DFT results

With GW (G0W0@r2SCAN), we obtain for a neutral Ga-on-In antisite (site 2 of 2) in In2Ga2SeTe3 [P3m1] (32-atom cell) (remark: doubtful) a calculated largest spacing between adjacent energy levels near the Fermi level of 0.243 eV and a calculated electronic gap between occupied and empty levels of 0.243 eV.
Calculations on Zn-site Hg in orthorhombic ordered Cd0.5Zn0.5S0.75Se0.25 [Amm2, no. 38] (on 1 of 8 sublattice sites) with DFT (PBEsol) yield a calculated largest spacing between adjacent energy levels near the Fermi level of 0.855 eV and a calculated electronic gap between occupied and empty levels of 0.855 eV.